Computed values

crystal	space group	system	theory	work function [eV]
NbS(0001)	P-6m2	-	DFT-PBEsol	5.13
orthorhombic CaO₃V(121)	Pnma	-	DFT-PBEsol	3.96
HfMoO₄(001)	P2₁/c	-	r2SCAN+rVV10	4.79
GaTi₆Zn(211)	Pm-3	-	DFT-r2SCAN	3.67
Ba2PdGe3	Fmmm	(110) surface	DFT-PBEsol	3.13
Y12Cu5In	Immm	(110) surface	DFT-PBEsol	3.44
CsCl-type CaHg	Pm-3m	(221) surface	r2SCAN+rVV10	3.05
Heusler Ni₂ScSn(110)	-	no spin	DFT-r2SCAN	3.91
Mn₃Ta(210)	Fm-3m	-	DFT-r2SCAN	3.94
LuSnO	P4/nmm	(101) surface	DFT-r2SCAN	3.82
AuCa₂Zn₅(132)	Cmcm	-	DFT-r2SCAN	3.58
AuSbTi₆(111)	Pm-3	-	DFT-r2SCAN	3.60
Al₁₈FeMn₈Ni₉(10-1)	C2/m	-	DFT-r2SCAN	4.54
HfAu2	Immm	(121) surface	DFT-r2SCAN	4.55
La2In3Sn3	Pmmm	(111) surface	DFT-r2SCAN	3.61
IrRu₂(130)	Cmcm	-	r2SCAN+rVV10	5.12
Cu₂PS₄(301)	I-42m	-	DFT-r2SCAN	5.94
B20 AlPd(110)	-	-	DFT-r2SCAN	4.61
BaK(10-14)	R-3m	-	DFT-r2SCAN	2.45
CTa₂Ti(100)	Cmmm	-	r2SCAN+rVV10	4.61
Sb₅Se(010)	Imm2	-	r2SCAN+rVV10	4.40
N₃Sc₂Ti(130)	Immm	-	DFT-r2SCAN	2.41
BiPd(20-21)	P6₃/mmc	-	DFT-r2SCAN	4.28
Pd₂Ta₅(001)	I4/mmm	-	DFT-r2SCAN	4.41